{"formula": "Sr₂Cu(AsO₄)₂", "sg": "C2/m, monoclinic", "xc": "r²SCAN", "net spin moment [μB/atom]": 0.00}
{"formula": "PdSiS₃", "sg": "C2/m, monoclinic", "xc": "r2SCAN+rVV10", "Pd-projected ⟨ω_ph⟩ [cm^-1]": 153, "Si-projected ⟨ω_ph⟩ [cm^-1]": 380, "S-projected ⟨ω_ph⟩ [cm^-1]": 282}
{"formula": "Ca₂MgAsP", "sg": "Cmc2₁, orthorhombic", "xc": "r²SCAN", "remark": "signs depend on the cell's orientation", "electronic EO coefficient r23^el [pm/V]": 0.54, "electronic EO coefficient r42^el [pm/V]": 0.54, "electronic EO coefficient r33^el [pm/V]": 0.05, "electronic EO coefficient r13^el [pm/V]": -0.19, "electronic EO coefficient r51^el [pm/V]": -0.19}
{"formula": "Ba2GeN2", "sg": "Cmce", "case": "at 300 K", "xc": "r²SCAN", "remark": "metallic, and in good metals electrons carry most of the heat; the lattice part leaves out scattering by electrons, so may be too high", "κ_L along a in a single 100 nm grain [W/m·K]": 1.2, "phonon thermal conductivity in the b direction inside one 100 nm grain [W/m·K]": 1.0, "intragrain lattice thermal conductivity along c for a grain size of 100 nm [W/m·K]": 0.94}
{"formula": "Ba3GeO5", "sg": "I4/mcm", "xc": "r²SCAN", "average electronic dielectric constant": 3.68}
{"formula": "Pb₂UTeO₈", "sg": "P2₁/c, monoclinic", "case": "at 300 K", "xc": "r²SCAN", "median free path of the heat carriers [nm]": 18, "thermal-conductivity-weighted median phonon group velocity [km/s]": 1.8, "median heat-carrier lifetime [ps]": 11}
{"formula": "Co₄SnSe₈", "sg": "F4̄3m, cubic", "case": "at 300 K", "xc": "r²SCAN", "cubic force at classical thermal amplitudes (% of harmonic)": 16, "percent of heat-carrying phonon scattering due to four-phonon processes": 3, "coherence contribution to lattice thermal conductivity in percent": 2}
{"formula": "scheelite-type CaZnF₄", "xc": "r²SCAN", "√⟨u²⟩ per Cartesian component for Ca at 298 K [Å]": 0.097, "√⟨u²⟩ per Cartesian component for Zn at 298 K [Å]": 0.111, "√⟨u²⟩ per Cartesian component for F at 298 K [Å]": 0.131}